First-principles data

Within r2SCAN, SrGe2O5 in P-1 (at 600 K) is found to have a frequency ω at which the normalized cumulative κ_L reaches 50% of 68 cm-1 and a frequency ω at which the normalized cumulative κ_L reaches 90% of 319 cm-1.
Experiment gives ZrO2 (fluorite, Fm-3m) a zone-centre LO phonon of 680 cm⁻¹. baddeleyite (ZrO2) was studied in r2SCAN, where its centre of the most intense infrared absorption band equals 310 cm-1, its intensity of the strongest IR band equals 812 km/mol, its infrared intensity sum equals 3784 km/mol and its wavenumber of the highest-lying longitudinal polar phonon equals 806 cm-1.
Holes in Zn2GaAsO6 in C2/c was studied in HSE06 with spin–orbit coupling, where its max. power factor/τ (T = 300 K) equals 27 ×10¹⁰ W/(m K² s), its max. power factor/τ (T = 600 K) equals 34 ×10¹⁰ W/(m K² s) and its max. power factor/τ (T = 900 K) equals 36 ×10¹⁰ W/(m K² s).
SnMgCu2Se4 in P-42m was studied in r2SCAN, where its average self-force constant of Cu equals 59 N/m, its average self-force constant of Mg equals 97 N/m, its average self-force constant of Sn equals 165 N/m and its average self-force constant of Se equals 122 N/m.
K2YF5 in Pnma was studied in r2SCAN, where its heat of formation equals -3.77 eV/atom.
Within HSE06 with spin–orbit coupling, free carriers (electrons) in NbAgRb2S4 in Fddd is found to have a Seebeck coefficient at 900 K and a carrier concentration of 1e+18 cm⁻³ of -789 uV/K, a Seebeck coefficient at 900 K and a carrier concentration of 1e+19 cm⁻³ of -590 uV/K, a Seebeck coefficient at 900 K and a carrier concentration of 1e+20 cm⁻³ of -392 uV/K and a Seebeck coefficient at 900 K and a carrier concentration of 1e+21 cm⁻³ of -192 uV/K.
In3Rb2 in I4/mmm was studied in r2SCAN (remark: without LO-TO splitting), where its highest Γ-point phonon frequency equals 201 cm-1.
Within r2SCAN+rVV10, C4H4BrN2NaO3 in C2/c is found to have a one-dimensional r.m.s. amplitude of vibration of sodium atoms at 0 K of 0.069 Å, a one-dimensional r.m.s. amplitude of vibration of carbon atoms at 0 K of 0.062 Å, a one-dimensional r.m.s. amplitude of vibration of oxygen atoms at 0 K of 0.074 Å, a one-dimensional r.m.s. amplitude of vibration of nitrogen atoms at 0 K of 0.068 Å, a one-dimensional r.m.s. amplitude of vibration of hydrogen atoms at 0 K of 0.138 Å and a one-dimensional r.m.s. amplitude of vibration of bromine atoms at 0 K of 0.054 Å.
C6H15NO8 in P2_1 was studied in r2SCAN, where its Kurtz–Perry effective second-harmonic generation coefficient d_KP equals 0.34 pm/V, its maximum SHG coefficient d for parallel pump and harmonic polarizations equals 0.55 pm/V and its Miller coefficient equals 0.125 pm/V.
ErKO2 in R-3m (at 300 K) was studied in r2SCAN, where its 50% thermal conductivity accumulation frequency at 100 nm grain size equals 108 cm-1 and its 90% thermal conductivity accumulation frequency at 100 nm grain size equals 173 cm-1.
Within r2SCAN, LaDy3S6 in P21/m (remark: 4f levels left out) is found to have an energy above the convex hull of 0.0 meV/atom and a density of 5.67 g/cm3.
Within r2SCAN+U, Ti3O5 in C2/m (at 600 K) is found to have a 50% thermal conductivity accumulation frequency at 100 nm grain size of 115 cm-1 and a 90% thermal conductivity accumulation frequency at 100 nm grain size of 376 cm-1.